Computed values

r2SCAN run on RbNa3Ag8 [R3m] finished: formation energy = -0.01 eV/atom
r2SCAN run on Y2AuS [Cmcm] finished: formation energy = -1.61 eV/atom
HSE06+D3 run on Ag2ZnSiTe4 [I-4] finished: formation energy = -0.20 eV/atom
r2SCAN run on ThRh3Zn2 [P-3m1] finished: formation energy = -0.66 eV/atom
r²SCAN+rVV10 run on BiIn2Te4 [I4/m] finished: formation energy = -0.30 eV/atom
r²SCAN+rVV10 run on BaPd2Al3 [P6/mmm] finished: formation energy = -0.61 eV/atom
r2SCAN run on La6Ni6Zn6H [P-6], no spin finished: formation energy = -0.35 eV/atom
r2SCAN run on Y2Ni3IrGe4 [P4mm] finished: formation energy = -0.71 eV/atom